According to LDA, a (110) surface slab of intermetallic Au₂Al (about 10 Å thick, with Ag for the outermost Au) has a vacuum work function of 4.56 eV.
At the WC level, tetragonal intermetallic Sc₃Ru₂Ni (110) [P4/mmm] (9.0 Å film) shows a vacuum work function of 3.68 eV.
At the PBEsol level, the (100) surface of monoclinic palladium gold tin antimonide (PdAuSn₆Sb₂) [C2] (17.4 Å film) (remark: doubtful: the cells may differ in a second way, such as a distortion that only some of them made, so their differences needn't come from the stated change) shows a vacuum work function of 4.32 eV.
At the r²SCAN level, tetragonal intermetallic Ta₈Ni (110) [I4/mmm] (13.5 Å film) shows a vacuum work function of 4.88 eV.
According to HSE06, the (11-20) surface of Hf4GaGeC2 [P-6m2] (8.2 Å film) has a vacuum work function of 3.35 eV.
According to SOGGA, tetragonal intermetallic WFe₂Ni (100) [I4̄m2] (7.2 Å film) has a vacuum work function of 4.71 eV.
According to optPBE-vdW, rhombohedral intermetallic La₂PtAl (112̄0) [R3m] (13.6 Å film) has a vacuum work function of 3.42 eV.
At the LDA level, a (110) surface slab of intermetallic IrCoCuAl (about 8 Å thick) shows a vacuum work function of 5.09 eV.